## Ca2N3Ta in Cmc21
DFT-r2SCAN results
mean Bader basin volume (Ca): 12.5 Å³
mean Bader basin volume (Ta): 11.3 Å³
mean Bader basin volume (N): 16.4 Å³

## BCuO2 in I-42d
DFT-r2SCAN results
mean Bader basin volume (Cu): 10.6 Å³
mean Bader basin volume (B): 1.2 Å³
mean Bader basin volume (O): 10.1 Å³

## AgLaSb in P63/mmc
r2SCAN+rVV10 results
mean Bader basin volume (La): 23.5 Å³
mean Bader basin volume (Ag): 22.7 Å³
mean Bader basin volume (Sb): 34.5 Å³

## Al2Ba3P4 in Pnma
r2SCAN+rVV10 results
mean Bader basin volume (Ba): 27.7 Å³
mean Bader basin volume (Al): 6.5 Å³
mean Bader basin volume (P): 36.7 Å³

## AgLaPd4 in F-43m
DFT-r2SCAN results
mean Bader basin volume (La): 19.6 Å³
mean Bader basin volume (Pd): 17.8 Å³
mean Bader basin volume (Ag): 19.6 Å³

## Tl2Mn(H2P2O7)2·2H2O in P-1
r2SCAN+U results
mean Bader basin volume (Tl): 31.5 Å³
mean Bader basin volume (Mn): 10.0 Å³
mean Bader basin volume (H): 1.5 Å³
mean Bader basin volume (P): 2.9 Å³
mean Bader basin volume (O): 17.2 Å³

## C12H17OP in P21
r2SCAN+rVV10 results
mean Bader basin volume (C): 10.6 Å³
mean Bader basin volume (H): 6.6 Å³
mean Bader basin volume (P): 5.6 Å³
mean Bader basin volume (O): 19.6 Å³

## Bi2CrZr6 in P-62m
DFT-r2SCAN results
mean Bader basin volume (Zr): 19.3 Å³
mean Bader basin volume (Cr): 23.6 Å³
mean Bader basin volume (Bi): 33.1 Å³